According to HSE06, the O vacancy (V(O)) in monoclinic HfO2 (3-fold Hf-coordinated O site, mean distance 2.08 Å, total magnetic moment 0 μB for q = +2 and 1 μB for q = +1) (remark: the host also self-traps holes; such barriers missed their lab check, and real ones can be far lower) has a classical hole trapping barrier from configuration-coordinate potential energy curves, defect charge +1 before capture of 1.34 eV and a nonradiative hole capture barrier in the Marcus approximation, charge state +1 before capture of 1.12 eV.